DFT results

compound, theory, Hirshfeld stockholder charge of the first reactant's osmium atom [e], length of the reacting Si–Cl bond in the second reactant [Å], second-reactant Mayer bond order for the Si–Cl bond that undergoes reaction, "q(Si) (Hirshfeld, second reactant) [e]"
the gas-phase addition OsO4 + SiH2Cl2 → OsO3(SiH2ClO)Cl, ωB97X-D3(BJ), 0.97, 2.04, 1.18, 0.35